DFT results

* alpha-Al2O3, (La_Al–Va_O) defect complex: DFT-HSE06 net spin moment (charge +2) 0 μB, net spin moment (charge +1) 1 μB, net spin moment (charge 0) 0 μB, net spin moment (charge -1) 1 μB
* BaTeS3 (Pnma), F_S center, site 8d at 0.12 0.51 0.84: DFT-HSE06 transition level above valence band (+1/-1) 1.32 eV, transition level below conduction band (+1/-1) 1.36 eV
* PuB6 (Pm-3m), (111) surface plane, terminated by 3 B, with Pu beneath: DFT-r2SCAN moment within spheres of topmost atoms (Pu) 4.84 μB
* K2NaInSb2 (Cmce), (010) surface, ending in K over Sb: r²SCAN+rVV10 outer atoms move out from slab middle (K) -0.04 Å
* BiCuOSe (P4/nmm), O on Se's site, in the growth that favours it most: r²SCAN with HSE06 band edges formation energy with Fermi level at valence band top (charge 0) 0.99 eV, formation energy with Fermi level at valence band top (charge -1) 2.41 eV, formation energy with Fermi level at valence band top (charge -2) 3.39 eV
* TlCu4Se3 (P4/mmm), (100) surface plane, terminated by a half-occupied layer of Cu2Se2, with TlCu2Se beneath: DFT-r2SCAN surface energy 0.34 J/m2
* RhIn3 (P4_2/mnm), (111) surface plane, terminated by a half-occupied layer of In, with In beneath: DFT-r2SCAN surface energy 0.84 J/m2
* VF5 (Pnma), (100) surface plane, terminated by 2 F (out of VF2), with a half-occupied layer of F, a half-occupied layer of F, V, V (out of VF2), F, 3 F, 3 F, F, VF2, V and 4 F beneath: r²SCAN+rVV10 theoretical gap at face 3.27 eV
* Ag0.75Cu1.25ZnSiS4 (Pc), random alloy: DFT-HSE06 theoretical band gap 2.95 eV
* Sr3ZnCoO6 (C2/c), (001) surface plane, O-terminated, with Co beneath, from the bulk band edges: r²SCAN+U electron affinity 4.59 eV
* In2TeS2 (I41md), (001) surface, ending in half a plane of In over 2 S: r²SCAN+rVV10 work function 5.93 eV
* HoTl3 (Pm-3m), (100) surface plane, terminated by a half-occupied layer of Tl, with HoTl beneath: DFT-r2SCAN work function 3.98 eV